Calculated properties

[rev-vdW-DF2] SiH2N(CH3)2–H bond-breaking step SiH3N(CH3)2* → SiH2N(CH3)2* + H* on Si-terminated NiSi2(111) with 5.2 CH2CHCH2 nm⁻² preadsorbed, simulation cell of 1.15 nm² in the surface plane (remark: the layer has a lower arrangement that the search missed; the surface itself rearranges; the search may have missed a lower arrangement of the layer; the barrier may be too low, as DFT didn't follow the whole path): TS Si···H distance (bond cleavage) = 2.47 Å, magnitude of the TS imaginary frequency with the slab atoms held fixed = 843 cm^-1, net adsorbate charge at the transition state from Bader analysis = -0.27 e, ZPE correction to the forward barrier = -0.07 eV
[rev-vdW-DF2] SiH(CH3)3* → Si(CH3)3* + H* on Ir(111) already carrying 7.8 × 10¹⁴ CH3/cm², simulation cell of 1.03 nm² in the surface plane (remark: the barrier may be too high, as the path starts above the reactants' lowest state; the layer rearranges into a higher form than its reference, and a lower one may exist): TS Si···H distance (bond cleavage) = 1.78 Å, magnitude of the TS imaginary frequency with the slab atoms held fixed = 109 cm^-1, net adsorbate charge at the transition state from Bader analysis = 0.19 e, ZPE correction to the forward barrier = 0.02 eV
[rev-vdW-DF2] decomposition of adsorbed SiH3CH3 to adsorbed SiH2CH3 and adsorbed H on silicon-terminated Mo3Si(110) with 8.9 preadsorbed silicon atoms per square nanometer, simulation cell of 1.35 nm² in the surface plane (remark: the barrier may be too low, as DFT didn't follow the whole path): TS Si···H distance (bond cleavage) = 2.22 Å, magnitude of the TS imaginary frequency with the slab atoms held fixed = 345 cm^-1, net adsorbate charge at the transition state from Bader analysis = -0.32 e, ZPE correction to the forward barrier = -0.10 eV
[rev-vdW-DF2] the reaction SiH2I2* → SiHI2* + H* on Si-terminated MnP-type RhSi(011) (axes b < a < c) precovered with 12.6 Si per nm², 1.58 nm² cell (remark: the search may have missed a lower arrangement of the layer): TS Si···H distance (bond cleavage) = 1.58 Å, magnitude of the TS imaginary frequency with the slab atoms held fixed = 93 cm^-1, net adsorbate charge at the transition state from Bader analysis = -0.28 e, ZPE correction to the forward barrier = -0.06 eV
[rev-vdW-DF2] SiH2F* → SiHF* + H* on Pt(111) (remark: the saddle is mainly another motion than the bond's breaking): TS Si···H distance (bond cleavage) = 1.50 Å, magnitude of the TS imaginary frequency with the slab atoms held fixed = 43 cm^-1, net adsorbate charge at the transition state from Bader analysis = 0.57 e, ZPE correction to the forward barrier = -0.01 eV